[HSE06 on r2SCAN geometries] SiC (F-43m), Si on C's site at the Si core of the Lomer edge dislocation, Burgers vector 1/2⟨110⟩, line along ⟨110⟩, glide plane (001), core structure: 5/7 ring, one defect per 12.3 Å of line (remark: the same calculation in r2SCAN missed its lab check in Si; the crystal between the cell's cores is strongly sheared): segregation energy to the dislocation with EF at VBM + 0.34 eV, sign chosen so that positive means attraction = 4.71 eV, segregation energy to the dislocation with EF at VBM + 2.18 eV, sign chosen so that positive means attraction = 4.36 eV
[r²SCAN] Si (Fd3̄m), Lomer edge dislocation with an O interstitial, Burgers vector 1/2⟨110⟩, line along ⟨110⟩, glide plane (001), core structure: 5/7 ring, one defect per 15.4 Å of line (remark: this method missed its lab check; the crystal between the cell's cores is strongly sheared): defect–dislocation interaction energy at defect charge q = 0, with attraction counted as positive = 1.50 eV
[dielectric-dependent r2SCAN hybrid on r2SCAN geometries] As1 Ga1 (F4̄3m), S-on-As substitution at the Ga-core perfect 60° dislocation, Burgers vector 1/2⟨110⟩, line along ⟨110⟩, glide plane (111), core structure: glide set, with a 5/7 ring and a single period, one defect per 16.0 Å of line (remark: the same calculation in r2SCAN missed its lab check in Si; includes the potential of a charged line, which depends on the cell): defect–dislocation interaction energy at defect charge q = +1, with attraction counted as positive = 0.39 eV